When CdHg2SSeTe (space group P2_1, No. 4) is calculated with PET-OMAD-S (machine-learned potential), the bulk modulus is 49 GPa.

When HgK2Se4Sn (space group I-42m, No. 121) (-3% biaxial strain in the (001) plane) is calculated with DFT (PBEsol), the energy relative to the unstrained cell is 8.261 meV/atom and the mean in-plane stress, positive in tension is -1.687 GPa.

We ran hybrid DFT (HSE06) on AsHf4O2Te (space group P-6m2, No. 187) and found that its computed band gap is 0.00 eV.

We ran DFT (r2SCAN) on Al6InP4Sb3 (space group Cm, No. 8) and found that its volume is 24.6 Å³ per atom.

When MgPt2Ta (space group P4/mmm, No. 123) is calculated with PET-OMat-S (machine-learned potential) (remark: without LO-TO splitting), the highest zone-center phonon is 289 cm⁻¹.

We ran DFT (r2SCAN) on Gd3OSc (space group Pm-3m, No. 221) (-1.2% biaxial strain in the (001) plane) (remark: not the ground state) and found that its density of states within about 0.2 eV of the Fermi level is 0.891 states/eV per atom, its spin polarisation near the Fermi level is 11.83 %, its largest spin moment on one atom is 7.264 μB, its energy relative to the unstrained cell is 2.263 meV/atom and its mean in-plane stress, positive in tension is -1.213 GPa.

When ordered Cd0.75Zn0.25S0.5Te0.5 (space group Pmm2, No. 25) is calculated with DFT (r2SCAN), the formation energy is -0.67 eV per atom.

When rock-salt strontia (+0.8% biaxial strain in the (001) plane) is calculated with DFT (r2SCAN), the static dielectric constant is 17.9. In experiments on unstrained SrO (rocksalt, Fm-3m), the static permittivity is 13.1.

We ran HSEsol on BiMgTl (space group F-43m, No. 216) and found that its computed smallest direct gap is 0.577 eV and its hole mass (harmonic mean over directions) is 0.097 m_e.

We ran DFT (PBEsol) on Lu3Sc3TaO12 (space group R3) and found that its volume is 11.9 Å³ per atom.

When RbS2Y (space group P6_3/mmc, No. 194) is calculated with hybrid DFT (HSE06), the computed smallest direct gap is 4.043 eV.

When HfIn2Zn (space group I-4m2, No. 119) is calculated with PET-OMat-S (machine-learned potential), the bulk modulus is 79 GPa.